{"compound": "Nb4Rh6Ta3", "space_group": "R-3m, rhombohedral", "method": "PET-OMat-S (machine-learned potential)", "formation energy [eV/atom]": -0.4}
{"compound": "S3Sc3Se3Y", "space_group": "R3, rhombohedral", "method": "PBE0", "computed smallest direct gap [eV]": 3.340}
{"compound": "Al2As2GaInP2", "space_group": "Cm, monoclinic", "method": "HSE06", "onset of strong absorption (10 per μm) [eV]": 3.176, "reflectance at 589 nm [%]": 27.64, "refractive index at 589 nm": 3.216, "extinction coefficient at 589 nm": 0.040, "refractive index at 193 nm": 1.836, "extinction coefficient at 193 nm": 2.906}
{"compound": "Br4ClInRb2", "space_group": "I4mm, tetragonal", "method": "PET-OMat-S (machine-learned potential)", "formation energy [eV/atom]": -1.5}